Calculated properties

The reaction O-H* + Cr(acac)3 → O-Cr(acac)2* + Hacac (first ligand exchange) on SiO2(101) surface (α-cristobalite) bearing 4.9 OH/nm² as single silanols (periodic surface cell, 1.63 nm²) was studied in r2SCAN+rVV10 (remark: not checked against measurements; a structure isn't fully relaxed), where its pre-reaction adsorption energy, negative when bound equals -1.49 eV, its energy change on going from the separated reactants to the separated products equals 0.18 eV, its ΔE_rxn from the separated reactants to the separated products, at the most favourable site found equals -0.47 eV and its reaction energy from separated reactants to adsorbed products, before desorption equals -1.29 eV. Within PBE0-D3(BJ)//ωB97X-D3(BJ), the reaction of WOF4 with CH3SH to form WO(CH3S)F3 and HF in the gas phase (remark: the same calculation in ωB97M-V missed its lab check on activation energies; the saddle lies below the separated products) is found to have an enthalpic barrier at 298 K from infinitely separated reactants along the singlet reaction path of 29.4 kJ/mol. Within harmonic transition-state theory on r2SCAN+rVV10//rev-vdW-DF2, the reaction Al(EtCp)Cl* → Al(EtCp)* + Cl* on Al/Ru-terminated RuAl(110) (remark: the same calculation in rev-vdW-DF2 missed its lab check on barriers; the slab's lower magnetic state isn't used) is found to have a log10 of the backward rate constant in site⁻¹ s⁻¹ at 300 °C and unit coverages of 9.7. Within r2SCAN meta-GGA, In at the fcc Cu Σ7(111) twist grain boundary (on the most open Cu site of the GB, 1 solute/1.16 nm²) (remark: this method missed its lab check) is found to have an energy of the segregated solute minus that of the solute on a substitutional site in bulk Cu of -0.27 eV. Iron on the magnesium site in periclase (magnesium oxide) (total spin moment of 4 μB in the +2 charge state and 5 μB in the +1 charge state) was studied in HSE06 hybrid DFT (remark: from an extrapolated curve; such barriers missed their lab check, and real ones can be far lower), where its nonradiative hole capture barrier in the Marcus approximation, charge state +1 before capture equals 0.23 eV. Zn-Ti co-doped wurtzite GaN with 16.7% Zn and 16.7% Ti on the cation sites ((0001) film with εxx = εyy = +2% in the film plane, one Ga32Zn8Ti8N48 SQS supercell, all dipoles reversed together via the layered hexagonal structure) was studied in HSE06 on r2SCAN+rVV10 geometries, where its calculated band gap (at the transition state) equals 2.16 eV. an extra nickel atom in amorphous hydrogenated silicon carbide (a-SiC:H) with H content of 42% (charge q = +1, EF − E_VBM = Eg/2, mean of the per-cell minimum-energy sites) was studied in PBEsol on r2SCAN geometries (remark: not checked against measurements; the glass is a bond-switching model; the glass settled further in some cells), where its solution energy relative to bulk Ni equals 2.28 eV and its solution energy relative to a free nickel atom equals -3.18 eV. Within r2SCAN+rVV10//rev-vdW-DF2, the reaction 3 Al(CH3)3(g) + ZrI4(g) → ZrAl3(s) + 5/2 C2H6(g) + 4 CH3I(g) (remark: this method missed its lab check, putting depositions too far uphill) is found to have an electronic energy change of the reaction, ΔE of 1.73 eV, a free energy of reaction, ΔGr, at 200 °C and a partial pressure of 1 bar for each gas of 1.42 eV, a free energy of reaction, ΔGr, at 300 °C and a partial pressure of 1 bar for each gas of 1.32 eV and a free energy of reaction, ΔGr, at 400 °C and a partial pressure of 1 bar for each gas of 1.23 eV. An ordered monolayer of the phosphonic acid C12H11O3P (R-PO(OH)2 → RPO3H* + ½ H2, R = biphenyl-4-yl) on pristine Co(0001) (molecular coverage 3.81 nm⁻², 2 per periodic cell) was studied in BEEF-vdW on rev-vdW-DF2 geometries (remark: not checked against measurements; uncertain by about 0.2 μB), where its coating-induced spin moment change of the ferromagnetic slab equals -0.1 μB per molecule. Within HISS, Bi on Y's site in cubic Y2O3 (Ia-3) (on the Y site with 6 O neighbours at a mean 2.28 Å, net spin 0 μB at charge +2 and 1 μB at charge +1) (remark: one charge is never the lowest (negative U); such values missed their lab check) is found to have a vertical photoluminescence energy for electron capture at charge +2 of 2.29 eV and a vertical electron photoionization energy of the defect in charge state +1 of 5.29 eV. Within optB88-vdW on rev-vdW-DF2 geometries, an ordered monolayer of the phosphonic acid C11H25O3P (R-PO(OH)2 → RPO3H* + ½ H2, R = undecyl) on pristine Ta(110) (remark: not checked against measurements; a small difference, which magnifies errors) is found to have an incremental reaction energy per added molecule (3.72 → 4.35 nm⁻², negative if exothermic) of -4.3 eV and an incremental reaction energy per added molecule (4.35 → 5.21 nm⁻², negative if exothermic) of -3.9 eV. Within PBEsol on rescaled r2SCAN geometries, a free-standing 1.14 nm thick (110) film of WSi2 (I4/mmm) (5 atomic layers, with 5.6 O atoms/nm² adsorbed in an ordered layer on the top face, 300 K, current along [1-1-1]) (remark: not checked against measurements) is found to have a ballistic Landauer conductance per width of 5.91 G₀/nm, a specific ballistic conductance Gb/A of 0.403 ×10¹⁵ S/m², a specific ballistic conductance (G/A) divided by its bulk value of 2.40, a (σ/τ)/(σ/τ)_bulk at equal constant τ of 0.997 and a ballistic conductance normalized to the clean-film value in the same crystallographic direction of 0.897.